Calculated properties

## In-Zn-O in the amorphous phase (In:Zn at. ratio 5:1), O atom (bonded to 3 In at 2.06 to 2.20 Å), melt-quench model no. 3, without defects
r2SCAN results
remark: such values missed their lab check; a learned potential made the glass
nuclear quadrupole coupling constant C_Q of ¹⁷O: 3.95 MHz
η_Q: 0.37

## amorphous Ga-Zn oxide (Ga:Zn = 5:1), O atom (bonded to 4 Ga; 2.84 Å from the defect) at an O vacancy (charge +2; the missing O was bonded to 3 Ga; nearest metals Ga at 1.7 Å, Ga at 2.4 Å, Ga at 2.7 Å, Ga at 2.9 Å and Ga at 3.2 Å)
LAK on r2SCAN geometries results
remark: such values missed their lab check; a learned potential made the glass
nuclear quadrupole coupling constant C_Q of ¹⁷O: 2.38 MHz